When BaAg3Ge (space group No. 107) is calculated with r²SCAN, the resistivity–mean free path product along the worst axis is 27.1 ×10⁻¹⁶ Ω m².
When Mn2TaAl (space group P4/mmm) is calculated with r²SCAN, the resistivity–mean free path product along the worst axis is 16.9 ×10⁻¹⁶ Ω m² and the charge-current spin polarization Pj is 60 %.
We ran r²SCAN on Li9SrCd3 (space group No. 12) and found that its resistivity–mean free path product along the worst axis is 22.6 ×10⁻¹⁶ Ω m² and its charge-current spin polarization Pj is 26 %.
When Pt2PdAl (space group No. 69) is calculated with r²SCAN, the resistivity–mean free path product along the worst axis is 13.7 ×10⁻¹⁶ Ω m².
We ran r²SCAN on LiZr5P6 (space group C2/m) and found that its resistivity–mean free path product along the worst axis is 19.7 ×10⁻¹⁶ Ω m².
When hexagonal WC (space group P-6m2) is calculated with r²SCAN, the resistivity–mean free path product along the worst axis is 31.2 ×10⁻¹⁶ Ω m².
When CaY2Pd2 (space group No. 127) is calculated with r²SCAN, the resistivity–mean free path product along the worst axis is 18.7 ×10⁻¹⁶ Ω m².
When Ba2Zn5Si (space group Cmcm) is calculated with r²SCAN, the resistivity–mean free path product along the worst axis is 42.3 ×10⁻¹⁶ Ω m².
We ran r²SCAN on Sr2Mg4AlSn3 (space group P-4m2) and found that its resistivity–mean free path product along the worst axis is 338 ×10⁻¹⁶ Ω m².
We ran r2SCAN+rVV10 on Ba2MgPd2Al (space group No. 72) and found that its resistivity–mean free path product along the worst axis is 68.2 ×10⁻¹⁶ Ω m².
When YbPdSb (space group No. 62) is calculated with r²SCAN, the resistivity–mean free path product along the worst axis is 26.9 ×10⁻¹⁶ Ω m².
When HfV2Ni9 (space group No. 123) is calculated with r²SCAN, the resistivity–mean free path product along the worst axis is 60.8 ×10⁻¹⁶ Ω m².
When ZrAuGe2 (space group No. 129) is calculated with r²SCAN, the resistivity–mean free path product along the worst axis is 18.4 ×10⁻¹⁶ Ω m².
We ran r²SCAN on GdNiGe3 (space group No. 65) and found that its resistivity–mean free path product along the worst axis is 62.3 ×10⁻¹⁶ Ω m².
We ran r²SCAN on Rh5Ir4Cu (space group No. 123) and found that its resistivity–mean free path product along the worst axis is 9.48 ×10⁻¹⁶ Ω m².
We ran r²SCAN on Sc6PtAl3 (space group No. 11) and found that its resistivity–mean free path product along the worst axis is 48.1 ×10⁻¹⁶ Ω m² and its charge-current spin polarization Pj is -2 %.